Simulation summary

H₂S on bare alpha-Al₂O₃(0001), coverage 0.73 per nm², reacted: split into SH (on Al) and H (on O), 1 S-H bond opened by ωB97M-V//r2SCAN+rVV10 (remark: not checked against measurements; other products may be lower) → reaction energy for chemisorption from the gas, with reaction at the surface (negative = exothermic) -1.57 eV
reaction Co(acac)3* → Co(CH3C(O)CHC(CH2)O)(acac)2* + H* on Si-terminated CoSi2(111), acac: acetylacetonate by harmonic transition-state theory on RPBE//rev-vdW-DF2 (remark: the reactant is unbound in this method, so this means little) → log10(k_1/s⁻¹), forward step, T = 200 °C 4.2, log10(k_1/s⁻¹), forward step, T = 300 °C 5.8, log10(k_1/s⁻¹), forward step, T = 400 °C 6.9
the reaction Rh(Me-amd)(CO)2* → Rh(CH3NC(CH3)NCH2)(CO)2* + H* on Rh(111), Me-amd: N,N'-dimethylacetamidinate by rev-vdW-DF2 (remark: this method puts whole depositions too far uphill; a bond is so stretched that an adsorbate may be little more than its pieces; a ligand is bound by another atom than usual) → reaction energy with each species adsorbed separately -0.28 eV
Cr-substituted m-phase ZrO₂ (P21/c) with a Cr cation fraction of 6.25% and a compensating O-vacancy fraction of 1.56%, zero stress, one Zr₃₀Cr₂O₆₃ special quasirandom structure (SQS) by DFT-r2SCAN (remark: not checked against measurements) → energy relative to the polar orthorhombic Pca2_1 phase -48.5 meV per formula unit
amorphous In-Ga-O with In:Ga = 1:5, O atom (neighbours Ga at 1.81 Å (which has 3 O), In at 2.09 Å (6 O), In at 2.20 Å (6 O); 3.06 Å from the defect) at an O vacancy (charge +1; the missing O was bonded to 1 In and 2 Ga; nearest metals Ga at 1.6 Å, Ga at 1.7 Å, In at 2.6 Å, Ga at 3.3 Å and In at 3.7 Å) by HSE06 on r2SCAN geometries (remark: not checked against measurements; a learned potential made the glass; this form is never the stable one in HSE06) → ¹⁷O isotropic hyperfine coupling constant -25.1 MHz, oxygen-17 principal hyperfine parameter A of smallest magnitude -16.0 MHz, principal ¹⁷O HFCC (middle in magnitude) -16.6 MHz, largest-magnitude principal value of the ¹⁷O hyperfine tensor -42.7 MHz
HBr on α-cristobalite SiO₂(101) with 4.9 single silanols per nm², adsorbed without dissociation, 0.61/nm² by r2SCAN+rVV10 (remark: this method missed its lab check) → electronic adsorption energy ΔE_ads, exothermic negative -0.40 eV
bare RuAl (110) substrate, Cl atom (bonded to Sn, and to Ru of the surface; Cl-Sn 2.73 Å, Cl-surface Ru 2.48 Å) of intact adsorbed SnCl4, areal coverage of 1.00 per square nanometer by r2SCAN+rVV10 (remark: partly dissociated, with a bond stretched by over 18%; at best metastable, as a reacted form is lower) → vertical position with respect to the top non-H surface atom prior to adsorption 2.4 Å
hydrolytic Si–O scission aided by HF(aq) in the Si(CH₃)(OH)₂-OSiH₃ cluster representing a low-k SiCOH dielectric, 3 additional explicit water molecules, 1 M etchant, direct pathway without adduct formation by r2SCAN-D4/SMD//B3LYP-D4 (remark: this method missed its lab check) → Gibbs free energy of activation ΔG‡ at 25 °C for the greatest climb from the reactants or any previously reached minimum 83.0 kJ/mol, log10(k_Eyring/s⁻¹) per bond at 25 °C with 1 mol/L etchant -1.8
InF3(01-12), top In atom (originally bonded to 6 F) carrying 2 Cl (the surface has 2 F fewer), 1.17 nm² cell by r2SCAN+rVV10 (remark: a state may be metastable) → Bader charge q of the indium atom 2.08 e, overall QTAIM (Bader) charge of the ligands -1.12 e, outward shift of the In atom 0.06 Å, shortest bond length between the In atom and the surface 2.07 Å, number of bonds still linking the In atom to the surface 4
aluminum (110) surface, bare before adsorption, with 4.4 × 10¹⁴ I atoms/cm² adsorbed, removal of one surface atom as AlI(g), periodic surface cell, 0.90 nm² in area by r2SCAN+rVV10 (remark: not checked against measurements; an upper bound) → removal energy of the most easily removed site found, with surface species providing any ligands 2.91 eV
α-gallium nitride, gallium-site titanium, charge 0, spin 1/2, about Cs symmetry, nucleus: Ga with 4 N at 1.94 to 1.96 Å, 3.23 Å from the atom with the most spin, mean of 2 alike by DD-PBE0 on HSE06 geometries → Voronoi atomic spin population ρ 0.007 electrons
atomic Si adsorbed on Si-terminated tetragonal MoSi2(112) precovered with 14.5 O per nm², slab area 1.24 × 10⁻¹⁴ cm² per cell by optB88-vdW//rev-vdW-DF2 (remark: the same calculation in rev-vdW-DF2 missed its lab check on clean surfaces; the surface itself rearranges; the layer rearranges into a higher form than its reference, and a lower one may exist; the layer has a lower arrangement that the search missed; may include a further rebuilding of the surface) → formation energy with SiH₄(g) and H₂(g) as reference states 1.90 eV, change in adsorption energy relative to the clean surface (positive = weaker binding) 1.92 eV